Computed values

Task: estimate the PBEsol on r2SCAN geometries result for dissolved Co in RhSi (space group Pnma) (rich limits set by the pure elements or spontaneous vacancies, ignoring other compounds) (remark: the same calculation in r2SCAN missed its lab check).
Answer: activation energy for Si-vacancy-mediated diffusion at equilibrium under Rh-rich conditions, referenced to the most stable site 2.60 eV and equilibrium E_a for Si-vacancy-assisted diffusion from the ground-state site, Si-rich 7.92 eV